Simulation summary

ordered HgSn0.5Si0.5P2 in I-4, No. 82
functional: r²SCAN
lattice constant a: 5.781 angstrom
c-axis lattice parameter: 11.12 angstrom
mass per unit volume: 6.002 g cm⁻³
average nearest-neighbour interatomic distance: 2.370 angstrom

TiWAl in I4mm, No. 107
functional: rev-vdW-DF2
density of states within about 0.2 eV of the Fermi energy: 1.043 states/eV per atom
Fermi-surface average of v_F: 2.354 10⁵ m/s